Simulation summary

With HSE06 hybrid DFT, we obtain for nitrogen substituting for oxygen in amorphous InGaZnO₄ (at an O site originally bonded to Ga at 1.92 Å, Zn at 2.00 Å, Ga at 2.11 Å, In at 2.25 Å) (remark: a learned potential made the glass; not checked against measurements, and a related check on crystals missed; one site in one model) a transition level above valence band (+1/-1) of 1.41 eV.